orthorhombic MnGeO4 in Pmn21, No. 31 by Boltzmann equation in r2SCAN → mean width of the phonons, as a share of their frequency, at 300 K by the Boltzmann equation in r2SCAN 0.78 %
C40 VSi2 in P6422, (0001) surface by r²SCAN → work function 4.0 eV; vs experiment: VSi2 (P6222): work function = 3.2 eV (298 K)
rhombohedral ScSnS3 in R-3, No. 148 by r²SCAN → formation energy -1.3 eV per atom
tetragonal CuZnAuSiTe4 in I-4, No. 82, temperature: 300 by r2SCAN+rVV10 → lattice thermal conductivity along c at 300 K by the Boltzmann equation in r2SCAN 1.29 W/(m K)
Na2InAlGe4 in Cc by r2SCAN+rVV10 → bulk modulus 53 GPa
Cu2O3 in Fdd2 by DD-r2SCANH with spin-orbit coupling → calculated band gap 0.9 eV
cubic SbS2 in Fd-3m, No. 227 by r2SCAN+rVV10 → bulk modulus 42 GPa
GaPON2 in Cc, temperature: 300, grain: 20 by r²SCAN → lattice thermal conductivity in its best direction at 300 K by the Boltzmann equation in r2SCAN 30.13 W/(m K), mean lattice thermal conductivity with one isotope of each element at 300 K by the Boltzmann equation in r2SCAN 25.39 W/(m K), share of the heat-carrying phonons' scattering that is by four-phonon collisions at 300 K by the Boltzmann equation in r2SCAN 9.1 %, free path beyond which half of the heat is carried at 300 K by the Boltzmann equation in r2SCAN 207.0 nm, lattice thermal conductivity along a at 300 K by the Boltzmann equation in r2SCAN 20.37 W/(m K), lattice thermal conductivity along b at 300 K by the Boltzmann equation in r2SCAN 25.14 W/(m K)
KCu2SiS2F3 in P-4 by HSE → magnetic moment 0.0 μB per atom
rhombohedral CaTi2SnO6 in R3, No. 146 by G0W0 with the Bethe-Salpeter equation (from r2SCAN) → energy of the lowest direct exciton by G0W0 and the Bethe-Salpeter equation 2.77 eV, calculated binding energy of the exciton that the optical gap counts 0.33 eV
monoclinic MgSnVO3F3 in P21/c, No. 14 by r²SCAN (remark: the magnetic order is undecided) → magnetic moment 0.2 μB per atom
orthorhombic Ta2NbB2 in Cmmm, No. 65, (110) slab by r²SCAN → surface energy 3.5 J/m²
tetragonal PaMnCSb in P4/nmm, No. 129 by r²SCAN → density 8.69 g/cm³, energy above competing phases -46 meV/atom, cohesive energy 5.39 eV/atom
triclinic Tl2GeS4 in P-1, No. 2 by r2SCAN+rVV10 → change of the mean refractive index with pressure 85.68 10⁻³ per GPa, largest stress-optic coefficient 109.6 per TPa, largest acousto-optic figure of merit for longitudinal sound 446.68 10⁻¹⁵ s³/kg, largest Brillouin figure n⁷p²/ρv 5200.7 10⁻⁹ m² s/kg
rhombohedral CdBe5Se6 in R3, No. 146 by PBEsol, with the gap widened to HSE06's → electronic permittivity with the gap widened to HSE06's 5.6, static permittivity with the gap widened to HSE06's 7.8
rhombohedral Cu2Al3Se in R-3m, No. 166 by r²SCAN → density 4.64 g/cm³, cohesive energy 3.72 eV/atom, states at Fermi level 0.318 per eV per atom
monoclinic NaCaTmS3 in C2/m, No. 12, temperature: 300 by Boltzmann equation in r2SCAN+rVV10 → mean lattice thermal conductivity in r2SCAN with dispersion forces at 300 K 4.1 W/(m K), lattice thermal conductivity in its worst direction at 300 K by the Boltzmann equation in r2SCAN 3.32 W/(m K), ratio of the best direction's lattice thermal conductivity to the worst's at 300 K by the Boltzmann equation in r2SCAN 1.38, mean width of the phonons, as a share of their frequency, at 300 K by the Boltzmann equation in r2SCAN 1.32 %, share of the lattice thermal conductivity that is tunnelling between modes at 300 K by the Boltzmann equation in r2SCAN 4.97 %
orthorhombic MgAlSbTe in Pna21, No. 33, (210) slab by r²SCAN → ionization energy 5.3 eV
rhombohedral Ag3Au3Ge4Si6P12 in R3m, No. 160, (31-42) slab by r²SCAN (remark: may be polar) → surface energy 1.0 J/m²
cubic Na4Sr(CN2)3 in Im-3m, No. 229 by r2SCAN, harmonic → lowest optical phonon at Γ (negative if imaginary) by r2SCAN 74 cm⁻¹, highest phonon at Γ without the LO shift by r2SCAN 2050 cm⁻¹, lowest phonon among the waves that double the cell (negative if imaginary) by r2SCAN 65 cm⁻¹, most imaginary phonon (negative, or 0 if there is none) by r2SCAN 0 cm⁻¹, top of the phonon spectrum by r2SCAN 2149 cm⁻¹, mean phonon frequency by r2SCAN 450 cm⁻¹
tetragonal Mg5Ag2Sb4 in I-42m, No. 121 by Meep, on r2SCAN with the gap of HSE06 → wire-grid extinction ratio at 365 nm 53.0 dB, wire-grid transmittance at 365 nm 55 %
tetragonal CaAg2Si2 in P4/nmm, No. 129, (112) slab by r²SCAN → surface energy 0.7 J/m²
orthorhombic EuBe8As2P4 in Immm, No. 71, (001) slab by r2SCAN+rVV10 → work function 2.1 eV
monoclinic Cs2LuGaO4 in Cc, No. 9 by r²SCAN → density 5.61 g/cm³, energy above competing phases 40 meV/atom, cohesive energy 4.90 eV/atom
CuNi8F24 in P1 by r²SCAN → energy above competing phases 35 meV/atom, cohesive energy 3.85 eV/atom, states at Fermi level 0.09 per eV per atom
triclinic CuV2O6 in P-1, No. 2 by HSE06, on the structure from r2SCAN+U → electronic permittivity 4.53
monoclinic Sr2Bi2ZnTi3O12 in C2, No. 5 by r²SCAN → magnetic moment 0.0 μB per atom
trigonal In2WO4 in P-3m1, No. 164, (01-11) slab by r²SCAN → ionization energy 5.5 eV
monoclinic Ba2YAlO5 in P21/m, No. 11 by r²SCAN → formation energy -3.4 eV per atom
trigonal TaW2 in P-3c1, No. 165 by r²SCAN → volume 17 Å³ per atom
trigonal MgS2O6Cl2 in P-3, No. 147, element: S, hole: whole by r²SCAN → distance of the first peak above the first inflection 0.5 eV
orthorhombic RbIrTaO6 in Imm2, No. 44 by HSE → calculated least direct gap 1.41 eV